{"compound": "Sr6Te4SSe", "space_group": "C2/m", "method": "MACE-MPA-0 (machine-learned potential)", "volume [Å³/atom]": 35.1}
{"compound": "CoMg2In2", "space_group": "P4/mmm", "method": "LAK", "volume [Å³/atom]": 23.9}